Computed values

r2SCAN on r2SCAN+rVV10 geometries predicts that the reaction Si-O + H2O → Si-OH + H-O of one molecule with one Si-O bond in densified amorphous SiO2 (at one 1.64 Å bond picked for a low product, with the attacked Si bonded to 4 O, and the leaving O to 2 Si at an angle of 123° to the bond) (remark: the same calculation in r2SCAN+rVV10 missed its lab check on reaction energies; the glass is a bond-switching model) has a reaction energy (from the free gas and the empty glass, negative if favourable) of -0.69 eV.
DFT (r2SCAN) predicts that Li on Ga's site in beta-Ga2O3 (C2/m) (on the Ga site with 6 O neighbours at a mean 2.00 Å, net spin 1 μB at charge -1 and 0 μB at charge -2, in a metastable form at charge -1) (remark: such energies were too low in their lab check) has a vertical emission energy if radiative (electron capture at charge -1) of 1.64 eV and a vertical photoionization energy (electron release from charge -2) of 2.73 eV.